First-principles data

antifluorite rubidium(I) oxide, (111) surface plane, Rb termination above O by r2SCAN+rVV10 (remark: The ionisation energy lies outside the usual range, so it may be wrong) => displacement of surface rubidium atoms away from the middle of the slab 0.11 Å
rhombohedral nickel(III) fluoride (space group R$\bar{3}$), (10$\bar{1}$1) surface plane, half a layer of Ni termination above F, from the bulk band edges by HSE06 (remark: The electron affinity lies outside the usual range, so it may be wrong) => ionization potential 11.42 eV
MgSiAs$_{1.267}$P$_{0.733}$ (space group I$\bar{4}$2d), random substitutional alloy by r²SCAN => alloy formation energy relative to the end members 3.9 meV atom⁻¹, Ω (regular solution model) 0.034 eV per shared site, mass per unit volume 3.15 g/cc, relative volume deviation from Vegard's law -0.1 %
rhombohedral GaAl(BO$_{3}$)$_{2}$ (space group R$\bar{3}$), (01$\bar{1}$2) surface plane, half a layer of B$_{2}$O$_{2}$ termination above 2 O, from the bulk band edges by HSE06 => E$_{vac}$ − E$_{CBM}$ 2.65 eV
stannite Ag$_{2}$CdSnS$_{4}$, hydrogen interstitial defect (H$_{i}$), in the growth that favours it most by r2SCAN+rVV10 with HSE06 band edges => defect formation energy at the valence band maximum (q = +1) 0.38 eV, defect formation energy at the valence band maximum (q = -1) 2.71 eV
orthorhombic LiLa$_{2}$HO$_{3}$ (space group Immm), (101) surface plane, half a layer of LiO termination above O by r²SCAN => surface energy γ 1.03 J/m^2
ordered crystalline indium gallium zinc oxide, neutral oxygen vacancy (VO) (on the site with bonds of Ga 1.87, Zn 1.98, Zn 1.98, Ga 2.15 Å), net charge 0 by RPA+ on r2SCAN's orbitals (remark: this method missed its lab check) => formation energy referenced to half an isolated O$_{2}$ molecule 4.51 eV
monoclinic Ba$_{3}$In$_{2}$P$_{4}$ (space group C2/c), phosphorus vacancy (VP), site 8f at 0.16 0.09 0.57 by r2SCAN+rVV10 with HSE06 band edges => (0/-1) thermodynamic transition level above the valence band edge 1.05 eV, (0/-1) thermodynamic transition level below the conduction band edge 0.77 eV
As2O5 (space group P212121), S on O's site, site 4a at 0.21 0.22 0.25 by r2SCAN with HSE06 band edges => number of unpaired electrons (q = +1) 1, number of unpaired electrons (q = 0) 0.00
ST12 germanium, (100) surface plane, Ge termination above Ge, Ge and Ge, from the bulk band edges by HSE06 => ionization potential 4.90 eV [measured: Ge (Fd-3m): ionisation energy = 4.8 eV (photoelectric threshold)]
orthorhombic Ti$_{3}$Sn$_{7}$O$_{20}$ (space group Cmmm), fluorine substitutional on oxygen (FO), site 8o at 0.2 0 0.3 by r2SCAN with HSE06 band edges (remark: further charges may be stable) => zero-phonon line for hole capture in charge state 0 3.19 eV, relaxation energy for hole capture in charge state 0 0.75 eV, average phonon energy ⟨ħω⟩ for hole trapping at a defect of charge 0 80 meV, Huang–Rhys factor (lower bound) for hole capture in the 0 charge state 9.4, classical barrier for nonradiative hole capture in charge state 0 1.98 eV, peak photon energy emitted if hole capture by the 0 charge state is radiative 2.44 eV
monoclinic Ta$_{2}$Cr$_{2}$C$_{3}$ (space group C2/m) by r²SCAN => magnetic moment per atom 0.00 μB per atom